Computed values

Na2Se2O7 (space group P-1) by DFT-r2SCAN -> electron density of states mass 0.64 m_e, effective density of conduction states at 300 K 1.3e+19 per cm³, distance to the next conduction band 1.02 eV, hole mass 9.4 m_e, hole density of states mass 7.8 m_e, effective density of valence states at 300 K 5.5e+20 per cm³